{"formula": "Pb2Sb3O9Br", "sg": "P-3", "case": "(0001) surface", "xc": "DD-RSH-CAM, as a correction to r2SCAN+rVV10", "IP (DD-RSH-CAM) [eV]": 8.16, "DD-RSH-CAM electron affinity [eV]": 4.30}
{"formula": "palmierite-type barium orthovanadate(0001) surface", "xc": "DD-RSH-CAM, as a correction to r2SCAN", "IP (DD-RSH-CAM) [eV]": 6.45, "DD-RSH-CAM electron affinity [eV]": -0.77}
{"formula": "Cl4 Ge7 Se12(001) surface", "sg": "No. 81", "xc": "DD-RSH-CAM, as a correction to r2SCAN+rVV10", "IP (DD-RSH-CAM) [eV]": 7.33, "DD-RSH-CAM electron affinity [eV]": 4.21}
{"formula": "GaClF2", "sg": "P-1", "case": "(001) surface", "xc": "DD-RSH-CAM, as a correction to r2SCAN+rVV10", "IP (DD-RSH-CAM) [eV]": 10.43, "DD-RSH-CAM electron affinity [eV]": 3.04}